transition-state theory with Eckart tunneling on r2SCAN-D4//ωB97X-D3(BJ) run on gas-phase reaction NH3 + SiCl(OSiH3)3 → HCl + Si(NH2)(OSiH3)3, second reactant: a molecular model of a chloride; surface modeled: silica (remark: not checked against measurements) finished: log10 of the rate constant in cm³ molecule⁻¹ s⁻¹ (100 °C, high-pressure limit) = -20.1, log10 of the rate constant in cm³ molecule⁻¹ s⁻¹ (200 °C, high-pressure limit) = -18.9, log10 of the rate constant in cm³ molecule⁻¹ s⁻¹ (300 °C, high-pressure limit) = -18.0, log10 of the rate constant in cm³ molecule⁻¹ s⁻¹ (400 °C, high-pressure limit) = -17.4
transition-state theory with Eckart tunneling on PW6B95-D3(BJ)//ωB97X-D3(BJ) run on the gas-phase oxidative addition Ni(CO)3 + PH3 → NiH(PH2)(CO)3 (remark: the same calculation in ωB97M-V missed its lab check on rates; a far lower saddle may exist; may be far slower at low pressure) finished: log10 of the rate constant in cm³ molecule⁻¹ s⁻¹ (100 °C, high-pressure limit) = -29.7, log10 of the rate constant in cm³ molecule⁻¹ s⁻¹ (200 °C, high-pressure limit) = -26.2, log10 of the rate constant in cm³ molecule⁻¹ s⁻¹ (300 °C, high-pressure limit) = -23.9, log10 of the rate constant in cm³ molecule⁻¹ s⁻¹ (400 °C, high-pressure limit) = -22.2
transition-state theory with Eckart tunneling on ωB97M-V//ωB97X-D3(BJ) run on the gas-phase oxygen transfer NbHCp2 + N2O → NbH(O)Cp2 + N2 (remark: this method missed its lab check on rates; needs a change of spin, so may be far slower; a far lower saddle may exist; overstated, as the saddle lies below the reactants) finished: log10 of the rate constant in cm³ molecule⁻¹ s⁻¹ (100 °C, singlet path, high-pressure limit) = -9.4, log10 of the rate constant in cm³ molecule⁻¹ s⁻¹ (200 °C, singlet path, high-pressure limit) = -9.5, log10 of the rate constant in cm³ molecule⁻¹ s⁻¹ (300 °C, singlet path, high-pressure limit) = -10.0, log10 of the rate constant in cm³ molecule⁻¹ s⁻¹ (400 °C, singlet path, high-pressure limit) = -10.5
transition-state theory with Eckart tunneling on r2SCAN-D4//ωB97X-D3(BJ) run on gas-phase silylation Mo((CH3)3CN)2Cl2 + SiH4 → Mo((CH3)3CN)2(SiH3)Cl + HCl (remark: not checked against measurements) finished: log10 of the rate constant in cm³ molecule⁻¹ s⁻¹ (100 °C, high-pressure limit) = -31.1, log10 of the rate constant in cm³ molecule⁻¹ s⁻¹ (200 °C, high-pressure limit) = -27.4, log10 of the rate constant in cm³ molecule⁻¹ s⁻¹ (300 °C, high-pressure limit) = -24.9, log10 of the rate constant in cm³ molecule⁻¹ s⁻¹ (400 °C, high-pressure limit) = -23.1
transition-state theory with Eckart tunneling on ωB97M-V//ωB97X-D3(BJ) run on the gas-phase ligand exchange Ru(CH2CHCH2)2(cod) + SiH3N(CH3)2 → Ru(CH2CHCH2)(N(CH3)2)(cod) + SiH3CH2CHCH2, cod: 1,5-cyclooctadiene (remark: not checked against measurements; part of the path wasn't followed, so the barrier may be higher) finished: log10 of the rate constant in cm³ molecule⁻¹ s⁻¹ (100 °C, high-pressure limit) = -42.3, log10 of the rate constant in cm³ molecule⁻¹ s⁻¹ (200 °C, high-pressure limit) = -37.0, log10 of the rate constant in cm³ molecule⁻¹ s⁻¹ (300 °C, high-pressure limit) = -33.4, log10 of the rate constant in cm³ molecule⁻¹ s⁻¹ (400 °C, high-pressure limit) = -30.9
transition-state theory with Eckart tunneling on ωB97M-V//ωB97X-D3(BJ) run on gas-phase ligand exchange between Pt(acac)2 and SiH2Cl2 yielding PtH(acac) and SiHCl2OC(CH3)(CHC(CH3)(O)), acac: acetylacetonate (remark: not checked against measurements) finished: log10 of the rate constant in cm³ molecule⁻¹ s⁻¹ (100 °C, high-pressure limit) = -29.1, log10 of the rate constant in cm³ molecule⁻¹ s⁻¹ (200 °C, high-pressure limit) = -26.0, log10 of the rate constant in cm³ molecule⁻¹ s⁻¹ (300 °C, high-pressure limit) = -24.0, log10 of the rate constant in cm³ molecule⁻¹ s⁻¹ (400 °C, high-pressure limit) = -22.6
transition-state theory with Eckart tunneling on r2SCAN-D4//ωB97X-D3(BJ) run on vapor-phase ligand metathesis of WH3Cl2 with AlH3 giving WH4Cl and AlH2Cl (remark: not checked against measurements; in ωB97M-V at 300 °C it's limited by collisions, so only an upper bound; one step's saddle wasn't found in DFT; part of the path wasn't followed, so the barrier may be higher; overstated, as the saddle lies below the reactants; the pair may be trapped as a complex; strong spin-orbit coupling is left out) finished: log10 of the rate constant in cm³ molecule⁻¹ s⁻¹ (100 °C, high-pressure limit) = -9.4, log10 of the rate constant in cm³ molecule⁻¹ s⁻¹ (200 °C, high-pressure limit) = -9.3, log10 of the rate constant in cm³ molecule⁻¹ s⁻¹ (300 °C, high-pressure limit) = -9.3, log10 of the rate constant in cm³ molecule⁻¹ s⁻¹ (400 °C, high-pressure limit) = -9.3
transition-state theory with Eckart tunneling on ωB97M-V//ωB97X-D3(BJ) run on gas-phase formation of Al(NH2)2Cl and CH4 from Al(CH3)(NH2)Cl and NH3 by protonolysis (remark: this method missed its lab check on rates) finished: log10 of the rate constant in cm³ molecule⁻¹ s⁻¹ (100 °C, high-pressure limit) = -18.2, log10 of the rate constant in cm³ molecule⁻¹ s⁻¹ (200 °C, high-pressure limit) = -17.3, log10 of the rate constant in cm³ molecule⁻¹ s⁻¹ (300 °C, high-pressure limit) = -16.5, log10 of the rate constant in cm³ molecule⁻¹ s⁻¹ (400 °C, high-pressure limit) = -16.0
transition-state theory with Eckart tunneling on r2SCAN-D4//ωB97X-D3(BJ) run on gas-phase reaction Ir(hfac)(CO)2 + NH3 → IrH(hfac)(NH2)(CO)2, hfac: hexafluoroacetylacetonate (remark: the same calculation in ωB97M-V missed its lab check on rates; may be far slower at low pressure) finished: log10 of the rate constant in cm³ molecule⁻¹ s⁻¹ (100 °C, high-pressure limit) = -29.9, log10 of the rate constant in cm³ molecule⁻¹ s⁻¹ (200 °C, high-pressure limit) = -26.4, log10 of the rate constant in cm³ molecule⁻¹ s⁻¹ (300 °C, high-pressure limit) = -24.0, log10 of the rate constant in cm³ molecule⁻¹ s⁻¹ (400 °C, high-pressure limit) = -22.3
transition-state theory with Eckart tunneling on ωB97M-V//ωB97X-D3(BJ) run on the gas-phase ligand exchange RhCl3 + SiH2I2 → RhCl2I + SiH2ClI (remark: not checked against measurements; a ground state's spin is unsure; needs a change of spin, so may be far slower; overstated, as the saddle lies below the reactants) finished: log10 of the rate constant in cm³ molecule⁻¹ s⁻¹ (100 °C, singlet path, high-pressure limit) = -9.8, log10 of the rate constant in cm³ molecule⁻¹ s⁻¹ (200 °C, singlet path, high-pressure limit) = -10.5, log10 of the rate constant in cm³ molecule⁻¹ s⁻¹ (300 °C, singlet path, high-pressure limit) = -11.3, log10 of the rate constant in cm³ molecule⁻¹ s⁻¹ (400 °C, singlet path, high-pressure limit) = -11.9
transition-state theory with Eckart tunneling on PBE0-D3(BJ)//ωB97X-D3(BJ) run on gas-phase reaction Hf(MeCp)2(CH3)2 + Si(OH)(CH3)(OSiH3)2 → Hf(OSi(CH3)(OSiH3)2)(MeCp)2(CH3) + CH4, second reactant: a molecular model of a silanol beside a methyl; surface modeled: a low-k organosilicate (remark: not checked against measurements; overstated, as the saddle lies below the reactants) finished: log10 of the rate constant in cm³ molecule⁻¹ s⁻¹ (100 °C, high-pressure limit) = -18.3, log10 of the rate constant in cm³ molecule⁻¹ s⁻¹ (200 °C, high-pressure limit) = -18.3, log10 of the rate constant in cm³ molecule⁻¹ s⁻¹ (300 °C, high-pressure limit) = -18.4, log10 of the rate constant in cm³ molecule⁻¹ s⁻¹ (400 °C, high-pressure limit) = -18.4
transition-state theory with Eckart tunneling on r2SCAN-D4//ωB97X-D3(BJ) run on bimolecular oxidative-addition reaction between CuI(g) and N2H4(g) producing Cu(NH2)2I(g) (remark: the same calculation in ωB97M-V missed its lab check on rates; spin-contaminated; part of the path wasn't followed, so the barrier may be higher; may be far slower at low pressure; the pair may be trapped as a complex) finished: log10 of the rate constant in cm³ molecule⁻¹ s⁻¹ (100 °C, high-pressure limit) = -9.4, log10 of the rate constant in cm³ molecule⁻¹ s⁻¹ (200 °C, high-pressure limit) = -9.3, log10 of the rate constant in cm³ molecule⁻¹ s⁻¹ (300 °C, high-pressure limit) = -9.3, log10 of the rate constant in cm³ molecule⁻¹ s⁻¹ (400 °C, high-pressure limit) = -9.4
transition-state theory with Eckart tunneling on PW6B95-D3(BJ)//ωB97X-D3(BJ) run on gas-phase formation of TaH3Cl2 and CH4 from TaH2(CH3)Cl2 and H2 by protonolysis (remark: the same calculation in ωB97M-V missed its lab check on rates) finished: log10 of the rate constant in cm³ molecule⁻¹ s⁻¹ (100 °C, high-pressure limit) = -22.2, log10 of the rate constant in cm³ molecule⁻¹ s⁻¹ (200 °C, high-pressure limit) = -20.1, log10 of the rate constant in cm³ molecule⁻¹ s⁻¹ (300 °C, high-pressure limit) = -18.7, log10 of the rate constant in cm³ molecule⁻¹ s⁻¹ (400 °C, high-pressure limit) = -17.7
transition-state theory with Eckart tunneling on PW6B95-D3(BJ)//ωB97X-D3(BJ) run on protolysis of cyclopentadienyl(nitrosyl)nickel by N2H4 in the gas phase, giving Ni(NH2NH)(NO) and cyclopentadiene (remark: the same calculation in ωB97M-V missed its lab check on rates; spin-contaminated) finished: log10 of the rate constant in cm³ molecule⁻¹ s⁻¹ (100 °C, high-pressure limit) = -33.6, log10 of the rate constant in cm³ molecule⁻¹ s⁻¹ (200 °C, high-pressure limit) = -29.2, log10 of the rate constant in cm³ molecule⁻¹ s⁻¹ (300 °C, high-pressure limit) = -26.4, log10 of the rate constant in cm³ molecule⁻¹ s⁻¹ (400 °C, high-pressure limit) = -24.3
transition-state theory with Eckart tunneling on ωB97M-V//ωB97X-D3(BJ) run on the gas-phase abstraction Sc(Me-amd)Cp2 + H → Sc(CH3NC(CH2)NCH3)Cp2 + H2, Me-amd: N,N'-dimethylacetamidinate (remark: not checked against measurements) finished: log10 of the rate constant in cm³ molecule⁻¹ s⁻¹ (100 °C, high-pressure limit) = -15.6, log10 of the rate constant in cm³ molecule⁻¹ s⁻¹ (200 °C, high-pressure limit) = -14.7, log10 of the rate constant in cm³ molecule⁻¹ s⁻¹ (300 °C, high-pressure limit) = -14.1, log10 of the rate constant in cm³ molecule⁻¹ s⁻¹ (400 °C, high-pressure limit) = -13.6
transition-state theory with Eckart tunneling on PW6B95-D3(BJ)//ωB97X-D3(BJ) run on the gas-phase protolysis HfCl3F + HCl → HfCl4 + HF (remark: the same calculation in ωB97M-V missed its lab check on rates) finished: log10 of the rate constant in cm³ molecule⁻¹ s⁻¹ (100 °C, high-pressure limit) = -16.9, log10 of the rate constant in cm³ molecule⁻¹ s⁻¹ (200 °C, high-pressure limit) = -16.1, log10 of the rate constant in cm³ molecule⁻¹ s⁻¹ (300 °C, high-pressure limit) = -15.6, log10 of the rate constant in cm³ molecule⁻¹ s⁻¹ (400 °C, high-pressure limit) = -15.2